GGA-PBEsol gives SrSn2Se3 [Pmc21] a bulk modulus K of 40 GPa.
PET-OMat-S (machine-learned potential) predicts that Mg3LaY2Ir3 [Amm2] has a bulk modulus K of 87 GPa.
PET-OMat-S (machine-learned potential) predicts that MoIrAl [Imma] has a bulk modulus K of 218 GPa.
BLYP predicts that MgPdNiIn [F-43m] has a bulk modulus K of 100 GPa.